Calculations on Nb5Ge3B (10-10) (P63/mcm) with DFT-r2SCAN yield a γ_surf of 1.99 J m-2.
Calculations on the (321) face of barium nitridoborate (Ba3B2N4) (Pm-3m) with DFT-r2SCAN (remark: perhaps lowered by a distortion) yield a γ_surf of 0.72 J m-2.
Calculations on Zn5Ga3Al2As5S5 (010) (Pmm2) (same facet, different termination) with DFT-r2SCAN yield a γ_surf of 0.64 J m-2.
Calculations on the (02-21) surface of Zn3Al3O8 (R-3m) with DFT-r2SCAN yield a γ_surf of 1.58 J m-2.
Calculations on Y2Cu8InSn (210) (P-4m2) with DFT-r2SCAN yield a γ_surf of 1.33 J m-2.
Calculations on Cs2AgVS4 (013) (Fddd) with DFT-r2SCAN yield a γ_surf of 0.19 J m-2.
With r²SCAN+U+rVV10, we obtain for KCoO2 (11-23) (R-3m) (treated as non-magnetic) a γ_surf of 1.20 J m-2.
With DFT-r2SCAN, we obtain for Cs13LiMgGe16 (100) (P21/c) (remark: may be polar) a γ_surf of 0.32 J m-2.
Calculations on the (10-2) surface of Cs5In(CN2)3 (P1) with DFT-r2SCAN (remark: may be polar) yield a γ_surf of 0.22 J m-2.
With DFT-r2SCAN, we obtain for the (11-21) surface of Mn3Fe3SiBP (P-6) a γ_surf of 1.98 J m-2.
Calculations on Ru4ZnSi3 (113) (P4/mmm) with DFT-r2SCAN yield a γ_surf of 2.15 J m-2.
Calculations on TaMo3N6 (11-20) (P63/mcm) with DFT-r2SCAN yield a γ_surf of 1.91 J m-2.
With DFT-r2SCAN, we obtain for the (213) surface of Fe5SiB2 (I4/mcm) a γ_surf of 2.39 J m-2.
With DFT-r2SCAN, we obtain for the (100) face of calcium gallate (CaGa2O4) (Fd-3m) (remark: may be polar) a γ_surf of 1.35 J m-2.
With DFT-r2SCAN, we obtain for Zr4MoC5 (001) (I4/m) a γ_surf of 1.41 J m-2.
With r²SCAN+rVV10, we obtain for Ti2Sn3TaSe3S3 (0001) (P63) a γ_surf of 0.36 J m-2.